First-principles data

When the reaction CH2CHC(O)CHCCHC* + O* → CHCHC(O)CHCCHC* + OH* on the Ru(0001) surface is calculated with harmonic transition-state theory on r2SCAN+rVV10//rev-vdW-DF2 (remark: the same calculation in rev-vdW-DF2 missed its lab check on barriers), the 200 °C forward rate constant per site at unit coverages, log10(k/s⁻¹) is -3.5, the 300 °C forward rate constant per site at unit coverages, log10(k/s⁻¹) is -0.6, the 400 °C forward rate constant per site at unit coverages, log10(k/s⁻¹) is 1.5 and the log10 of the backward rate constant in site⁻¹ s⁻¹ at 300 °C and unit coverages is 3.2.